First-principles data

DFT (r2SCAN) predicts that a Zn atom (bonded to 5 O; 3.80 Å from the defect) at an O vacancy holding two H (charge 0; as two H on metals; the missing O was bonded to 2 In and 2 Ga; nearest metals Ga at 1.8 Å, In at 2.1 Å, Ga at 2.4 Å, In at 2.5 Å and In at 3.6 Å) in amorphous InGaZnO<sub>4</sub> generated with a cooling rate of 270 K/ps (remark: such values missed their lab check; a learned potential made the glass) has a ⁶⁷Zn NMR quadrupolar coupling parameter C_Q of 9.1 MHz and an electric field gradient asymmetry parameter of 0.83.